First-principles data

chalcopyrite CdSiAs2 by r²SCAN → lattice parameter along the a axis 5.926 angstrom, lattice parameter c 10.93 angstrom [observed: a = 5.884, c = 10.882 Å (chalcopyrite, 298 K)]
SrMgZnGa2 (I-4m2), (100) surface, 8.7 Å film by MACE-MPA-0 (machine-learned potential) → surface formation energy 0.76 J/m2
ZrTiSe4 (P2/m, monoclinic), substitutional tungsten impurity at the titanium site (WTi), 1 in every 4 substituted by HSE (remark: doubtful: it includes the strain energy of another functional's geometry) → substitutional energy 3.90 eV
MgCd5Te6 (P2, monoclinic), substitutional bismuth impurity at the cadmium site (BiCd) (site 3 of 3), 1 in every 10 substituted by MACE-MPA-0 (machine-learned potential) → substitutional energy 1.64 eV
CaH2PbO2Br2 (Cm, monoclinic) by r²SCAN → lattice parameter along the a axis 11.49 angstrom, lattice parameter b 3.939 angstrom, lattice parameter c 7.367 angstrom
Sr3MnN3 (Cmcm, orthorhombic), substitutional cadmium impurity at the manganese site (CdMn), 1 in every 4 substituted by HSE (remark: doubtful: it includes the strain energy of another functional's geometry) → substitutional energy 2.45 eV
Zr2NiS4 (Cm, monoclinic), (010) facet, d_slab = 3.6 Å by r²SCAN+rVV10 → valence band maximum below the vacuum level 5.38 eV
USeO5 (P21/m, monoclinic), 2D slab, 1 monolayer by rVV10 (remark: doubtful) → effective mass of electrons 7.53 m0
TiWCu, (100) thin film, approximately 8 Å thick, indexed in the unit cell of the ordered structure by GGA-PBEsol → lattice parameter along the a axis 3.130 angstrom, lattice parameter b 8.767 angstrom, mean nearest-neighbour distance 2.567 angstrom, thickness t measured between outermost atomic centres 6.140 angstrom
Ti3Nb2Al2 (R-3m, rhombohedral) by r²SCAN → ΔE_f -0.26 eV/atom
Hf4AuZnC2 (P-6m2, hexagonal), neutral zinc-on-hafnium antisite (ZnHf) (site 1 of 2), 32-atom supercell by GGA-PBEsol → DOS within ~0.4 eV of E_F 0.580 states/eV per atom
PtTe (R-3m, rhombohedral), substitutional phosphorus impurity at the tellurium site (PTe), 1 in every 26 substituted by MVS → DOS within ~0.4 eV of E_F 0.412 states/eV per atom
Ga3NAs2 (C2221, orthorhombic), substitutional lead impurity at the gallium site (PbGa) (next to 2 N), 1 in every 12 substituted by r²SCAN+rVV10+SOC → theoretical HOMO-LUMO gap 0.000 eV
NaAgF6 (R-3), Mg substituting for Na, 1 in 4 by OFR2 → total spin moment per cell 1 μ_B, largest on-site spin moment 0.128 μ_B
MgIrZn2 (I-4m2, tetragonal), (100) facet, d_slab = 5.6 Å by GGA-PBEsol (remark: doubtful) → DOS within ~0.2 eV of E_F 0.415 states/eV per atom
Y2CoNiSn (Pm, monoclinic) by r²SCAN → density ρ 6.850 g/cc, mean nearest-neighbour distance 2.623 angstrom, mean Ni–neighbor distance (9 nearest neighbors) 2.747 angstrom, mean Co–neighbor distance (9 nearest neighbors) 2.743 angstrom
Sr2CaPd4Sb3 (P-4m2, tetragonal), neutral vacancy on the antimony sublattice (VSb) (5-fold site), 30-atom supercell by GGA-PBEsol → DOS within ~0.4 eV of E_F 0.466 states/eV per atom
TiRu3Al2 (P4/mmm, tetragonal) by HSE → DOS within ~0.2 eV of E_F 0.429 states/eV per atom
Be3ZnTe2S2 (Cmm2, orthorhombic) by optPBE-vdW → V/N 20.1 Å3/atom
CdHgTe2 (Pm, monoclinic), substitutional gallium impurity at the mercury site (GaHg) (site 1 of 3), 1 in every 6 substituted by DFT-LDA (remark: doubtful: it includes the strain energy of another functional's geometry) → substitutional energy 0.25 eV
B5PAs2Sb2 (Imm2), (010) surface, 6.9 Å film by PET-OMat-S (machine-learned potential) → surface formation energy 1.29 J/m2
InAl3P2As2 (P3m1, trigonal), substitutional tellurium impurity at the phosphorus site (TeP) (next to 1 Al and 3 In), 1 in every 18 substituted by r²SCAN → lattice parameter along the a axis 4.022 angstrom, lattice parameter c 13.23 angstrom, doped-site bond distance d_avg, averaged over the 4 nearest neighbours 2.756 angstrom, change in average atomic volume 0.904 %
Ag5Al3 (C2/m, monoclinic) by r²SCAN → shortest interatomic distance d_min 2.740 angstrom
LaIrRhAs2 (P4/nmm), (100) surface, 4.3 Å film by GGA-PBEsol → electron work function 3.78 eV
Y2Zn6Ge3 (P31m, trigonal), neutral germanium self-interstitial (Ge_i), 33-site supercell, all Δμ = 0 relative to the elemental phases by MACE-MPA-0 (machine-learned potential) → defect formation enthalpy ΔH_f 2.11 eV
Hf3Zr2S4Se6 (Cm, monoclinic), 2D slab, 1 monolayer by r²SCAN+D3(BJ) → valence band maximum below the vacuum level 6.11 eV
Ca2AuCuP2 (P-6m2, hexagonal), neutral vacancy on the phosphorus sublattice (VP) (next to 3 Cu), 24-atom supercell by HISS → DOS within ~0.4 eV of E_F 0.201 states/eV per atom
Ge2STe (Pmc21, orthorhombic), 2D slab, 4-layer-thick film by r²SCAN+rVV10 (remark: doubtful) → E_vac − E_CBM 3.54 eV
ZnInNO (Pmc21, orthorhombic), neutral vacancy on the indium sublattice (VIn), 32-site supercell, all Δμ = 0 relative to the elemental phases by GGA-PBEsol → defect formation enthalpy ΔH_f 5.69 eV
ScZnIn (P-62m), (10-10) surface, 6.6 Å film by r²SCAN → surface formation energy 1.25 J/m2
Zr4NiGe (I422, tetragonal), (100) facet, d_slab = 13.0 Å by r²SCAN → mean nearest-neighbour distance 2.714 angstrom, film thickness (nucleus to nucleus) 11.52 angstrom, shortest interatomic distance d_min 2.613 angstrom
fluorite-type AuIn2, substitutional gadolinium impurity at the indium site (GdIn), 1 in every 16 substituted by MS0 → degree of spin polarisation around E_F 2.17 %, total spin moment per cell 7.474 μ_B, largest on-site spin moment 6.972 μ_B